Computed values

formula, case, theory, isotropic ¹⁷O HFCC [MHz], ¹⁷O anisotropic hfi parameter (A∥ − a)/2 [MHz], Voronoi atomic spin population ρ [electrons]
monoclinic HfO2, "niobium–zirconium complex (Nb_{Hf}–Zr_{Hf}), charge 0, spin 1/2, about C1 symmetry, nucleus: O with 1 Nb at 2.00 Å and 2 Hf at 2.07 to 2.13 Å, 2.0 Å from the atom with the most spin", DD-PBE0 on HSE06 geometries, 3.91, -3.76, 0.028